Computed values

## MoSeTe [P3̄m1, #164], nanosheet, 1L nanosheet
rev-vdW-DF2 results
remark: doubtful
conduction band minimum below the vacuum level: 4.39 eV

## Pt₂Mo [Immm, #71], (001) surface plane, 8.3 Å thick film
PET-OMat-S (machine-learned potential) results
surface formation energy: 2.11 J m-2

## PbGe [F4̄3m, #216], (110) surface plane, 11.4 Å thick film
MACE-MPA-0 (machine-learned potential) results
surface formation energy: 0.41 J m-2

## ZnCd₂S₃ [P3m1, #156], In dopant on a Cd site (In_Cd) (site 1 of 2), site fraction 1/8
PET-OMat-S (machine-learned potential) results
ΔE_sub: 0.63 eV

## ordered Sn₀.₃₇₅Si₀.₆₂₅ [P4̄3m, #215]
GGA-PBE results
V/N: 25.8 Å³/atom

## MoTiN₂ [P3̄m1, #164], +0.5% biaxial strain in the (0001) plane
rev-vdW-DF2 results
D(E) averaged from about 0.4 eV below to about 0.4 eV above EF: 0.380 states/eV per atom

## chalcopyrite copper indium disulfide, (110) surface plane, 5.9 Å thick film
SevenNet-l3i5+D3(BJ) (machine-learned potential) results
surface formation energy: 0.64 J m-2

## ScSnSe2I [I-4m2], Al substituting for Sn, 1 in 5
vdW-DF-cx results
remark: doubtful: it includes the strain energy of another functional's geometry
ΔE_sub: -0.29 eV